Calculated properties

We ran r²SCAN molecular dynamics on the recoil ejection of AlCl from the surface of chlorinated α-Al2O3(0001), with 5.1 terminal Cl and 5.1 bridging OH per nm² (kick along the outward normal to the group fragment of 1 Al and 1 Cl as a whole, which has 3 Al-O bonds to the surface and whose Al lies 2.09 Å below the highest atom, 1.37 nm² cell at 0 K, one trajectory after a recoil of 20.64 eV) and found that its magnetic moment within the fragment of 1 Al and 1 Cl's atomic spheres (at 65.26 fs) is 0.45 μB.